r2SCAN+rVV10 predicts that BaNiSb in P213, #198 has a bandgap calculated with spin–orbit coupling (SOC) of 0.00 eV.
HSE06 hybrid DFT gives BiInNbO6 in P42nm, #102 a bandgap calculated with spin–orbit coupling (SOC) of 0.00 eV.
r2SCAN+rVV10 gives BaPtBr5 in C2/c, #15 a bandgap calculated with spin–orbit coupling (SOC) of 0.00 eV.
HSE06 hybrid DFT predicts that ZrTe4 in P4/mcc, #124 has a bandgap calculated with spin–orbit coupling (SOC) of 0.00 eV.
r2SCAN meta-GGA gives ErPdTl in P-62m, #189 (remark: 4f levels left out) a bandgap calculated with spin–orbit coupling (SOC) of 0.00 eV.
r2SCAN meta-GGA predicts that Cu2AgAu4 in Pbam, #55 has a bandgap calculated with spin–orbit coupling (SOC) of 0.00 eV.
HSE06 hybrid DFT gives TiTeSe in P21/m, #11 a bandgap calculated with spin–orbit coupling (SOC) of 0.00 eV.
HSE06 hybrid DFT gives PdRh2Te6 in C2/m a bandgap calculated with spin–orbit coupling (SOC) of 0.00 eV.
r2SCAN meta-GGA gives TaCoRuZn in F-43m, #216 a bandgap calculated with spin–orbit coupling (SOC) of 0.00 eV.
r2SCAN meta-GGA predicts that Eu7Au3 in P63mc, #186 has a bandgap calculated with spin–orbit coupling (SOC) of 0.00 eV.
r2SCAN+U predicts that TlNi(SO4)2 in C2/m has a bandgap calculated with spin–orbit coupling (SOC) of 0.00 eV.
HSE06 hybrid DFT gives Cs4PbU3S12 in Im-3m, #229 a bandgap calculated with spin–orbit coupling (SOC) of 0.82 eV.